DFT results

r²SCAN gives CaAl [Cmcm] a spectral width of the hyperbolic regime of 0.49 eV and an average interband dielectric loss factor ε″ over the 800–2500 nm band of 21.

r²SCAN gives In2 La8 Zn1 [C2/m] a spectral width of the hyperbolic regime of 0.00 eV and an average interband dielectric loss factor ε″ over the 800–2500 nm band of 48.

r²SCAN predicts that Au1 Ni2 Sb2 Sn2 [R-3m] has a spectral width of the hyperbolic regime of 0.00 eV and an average interband dielectric loss factor ε″ over the 800–2500 nm band of 38.

r²SCAN gives Au2 Na2 Si1 [C2/c] a spectral width of the hyperbolic regime of 0.00 eV and an average interband dielectric loss factor ε″ over the 800–2500 nm band of 25.

r²SCAN predicts that Ag1 Ca1 Cu1 Ga2 [I-4m2] has a spectral width of the hyperbolic regime of 0.00 eV and an average interband dielectric loss factor ε″ over the 800–2500 nm band of 22.

r²SCAN predicts that Au1 Bi1 Mg4 [Pmc21] has a spectral width of the hyperbolic regime of 0.00 eV and an average interband dielectric loss factor ε″ over the 800–2500 nm band of 33.

r²SCAN predicts that Ga1 La1 Pd1 Pt1 [P-3m1] has a spectral width of the hyperbolic regime of 0.00 eV and an average interband dielectric loss factor ε″ over the 800–2500 nm band of 33.

r²SCAN gives Al1 La2 Si3 [Imm2] a spectral width of the hyperbolic regime of 0.00 eV and an average interband dielectric loss factor ε″ over the 800–2500 nm band of 34.

r²SCAN predicts that Pd6 Sb2 Sn1 [P-62m] has a spectral width of the hyperbolic regime of 0.00 eV and an average interband dielectric loss factor ε″ over the 800–2500 nm band of 37.

r²SCAN gives In1 Ni3 Zn2 [P4/mmm] a spectral width of the hyperbolic regime of 0.00 eV and an average interband dielectric loss factor ε″ over the 800–2500 nm band of 18.

r²SCAN predicts that CaNi5 [P6/mmm] has a spectral width of the hyperbolic regime of 0.00 eV and an average interband dielectric loss factor ε″ over the 800–2500 nm band of 36.

r²SCAN gives Sc5IrAu4 [P4/mmm] a spectral width of the hyperbolic regime of 0.00 eV and an average interband dielectric loss factor ε″ over the 800–2500 nm band of 17.